Simulation summary

Formula  System  Theory  Remark  Electronic energy of the singlet relative to the triplet [eV]
gaseous MoCl3(NCMe)⁻  triplet, rearranged, anion of: (acetonitrile)trichloromolybdenum  B2GP-PLYP-D3(BJ)//ωB97X-D3(BJ)  the singlet is spin-contaminated, so the true gap may differ much  0.23
gaseous CoCp(C2Me2)  name: (2-butyne)(cyclopentadienyl)cobalt  ωB97M-V//ωB97X-D3(BJ)  the singlet is spin-contaminated, so the true gap may differ much; a ground state's spin is unsure  0.28